First-principles data

formula  symmetry  system  method  remark  result
hexagonal TaSi2  P6222, #180  free-standing 1.18 nm diameter [2-1-10] nanowire, 36 atoms per unit cell, composition Ta12Si24  PBEsol on rescaled r²SCAN geometries  partly reconstructed from the ideal cut  density of states at the Fermi level 0.509 states/(eV atom)
tetragonal Ta2Si  I4/mcm, #140  free-standing 1.16 nm thick (110) film, slab of 11 atomic layers cleaved to leave Ta 0.75 Å above the underlying Si plane on each face  PBEsol + non-self-consistent spin-orbit coupling on rescaled r²SCAN geometries  -  density of states at the Fermi level 0.851 states/(eV atom)
orthorhombic YSi  Cmcm, #63  randomly placed Si vacancies, 12% of Si sites or 6.2 defects per 100 total sites, initial magnetic moments parallel  r²SCAN on PBEsol geometries  this functional tends to overestimate metals' moments; relaxed without spin  density of states at the Fermi level 0.53 states/(eV atom)
cubic HfN  Fm-3m, #225  free-standing 2.99 nm thick (111) film, 23-layer slab, Hf-terminated on both sides  RPBE on rescaled r²SCAN geometries  a slightly lower magnetic state may exist  density of states at the Fermi level 0.455 states/(eV atom)
cubic OsAl  Pm-3m, #221  free-standing 3.15 nm thick (100) film, 21-layer slab, Al-terminated on both sides  PBEsol + non-self-consistent spin-orbit coupling on rescaled r²SCAN geometries  -  density of states at the Fermi level 0.541 states/(eV atom)
tetragonal Al3Zr  I4/mmm, #139  free-standing 0.71 nm thick (110) film, D0₂₃ structure, symmetric 5-layer slab ending in Al layers on each face  DFT (r2SCAN)  -  density of states at the Fermi level 0.487 states/(eV atom)
cubic Ni  Fm-3m, #225  free-standing 1.73 nm thick (100) film, 10-atomic-layer-thick film  RPBE on rescaled PBEsol geometries  a lower magnetic state may have been missed  density of states at the Fermi level 1.71 states/(eV atom)
TaN  Fm-3m  free-standing 0.38 nm thick (111) film, 3 atomic layers, both faces Ta-terminated  DFT (r2SCAN)  -  density of states at the Fermi level 0.426 states/(eV atom)
cubic RhAl  Pm-3m, #221  randomly placed W atoms on Rh sites, 6.1 defects per 100 lattice sites, i.e. 12% of the Rh sublattice  DFT (PBEsol)  -  density of states at the Fermi level 0.29 states/(eV atom)
cubic Mo3Si  Pm-3n, #223  free-standing 0.78 nm diameter [100] nanowire, 16 atoms per unit cell, composition Mo12Si4  DFT (r2SCAN)  magnetic here, unlike the bulk, perhaps spuriously  density of states at the Fermi level 0.568 states/(eV atom)
Ru36Si24N40 with an amorphous structure  -  quenched from the melt  DFT (PBEsol)  some light atoms bonded to each other; its elements have begun to separate, so it may depend on the cell's size; not fully relaxed; a learned potential made the glass  density of states at the Fermi level 0.44 states/(eV atom)
hexagonal MoP  P-6m2, #187  free-standing 1.13 nm thick (11-20) film, 7 layers of atoms, upper face decorated with ordered hydrogen adatoms at an areal density of 5.6 nm⁻²  PBEsol on rescaled r²SCAN geometries  functionals differ widely on its moments  density of states at the Fermi level (per atom of the conductor) 0.873 states/(eV atom)
hexagonal Pd2Si  P-62m, #189  free-standing 0.87 nm diameter [2-1-10] nanowire, 27 atoms per unit cell, composition Pd18Si9  PBEsol on rescaled r²SCAN geometries  partly reconstructed from the ideal cut  density of states at the Fermi level 0.275 states/(eV atom)
cubic TiN  Fm-3m, #225  randomly placed Ta atoms on Ti sites, 12.0 defects per 100 lattice sites, i.e. 24% of the Ti sublattice  LDA on PBEsol geometries  -  density of states at the Fermi level 0.44 states/(eV atom)
orthorhombic Cu3Al  Pmmn, #59  free-standing 1.34 nm thick (001) film, a shorter than b, 12 atomic layers, Al/Cu-terminated on both faces, cut 0.77 Å above the next Cu layer  RPBE on rescaled r²SCAN geometries  -  density of states at the Fermi level 0.281 states/(eV atom)
AuAl2  Fm-3m  free-standing 1.73 nm thick (111) film, 15 atomic layers, both faces Al-terminated and cut 0.87 Å above the next Au layer  DFT (r2SCAN)  -  density of states at the Fermi level 0.401 states/(eV atom)
cubic Al3Sc  Pm-3m, #221  randomly placed P atoms on Al sites, 2.9 defects per 100 lattice sites, i.e. 4% of the Al sublattice  DFT (PBEsol)  -  density of states at the Fermi level 0.35 states/(eV atom)
amorphous Co65Mo35  -  melt-quenched, begun with parallel moments  LDA on PBEsol geometries  a learned potential made the glass  density of states at the Fermi level 1.3 states/(eV atom)
Rh  Fm-3m  randomly placed W atoms on Rh sites, 5.8 per 100 lattice sites  LDA on PBEsol geometries  -  density of states at the Fermi level 1.1 states/(eV atom)
orthorhombic ZrSi2  Cmcm, #63  free-standing 1.32 nm diameter [100] nanowire, 30 atoms per unit cell, composition Zr10Si20  PBEsol on rescaled r²SCAN geometries  partly reconstructed from the ideal cut  density of states at the Fermi level 0.395 states/(eV atom)
cubic W  Im-3m, #229  free-standing 1.12 nm thick (110) film, 5 layers of atoms, upper face decorated with ordered chlorine adatoms at an areal density of 7 nm⁻²  PBEsol + non-self-consistent spin-orbit coupling on rescaled r²SCAN geometries  -  density of states at the Fermi level (per atom of the conductor) 0.593 states/(eV atom)
cubic Nb3Al  Pm-3n, #223  randomly placed Nb vacancies, 6.2 defects per 100 lattice sites, i.e. 8% of the Nb sublattice  DFT (PBEsol)  -  density of states at the Fermi level 1.1 states/(eV atom)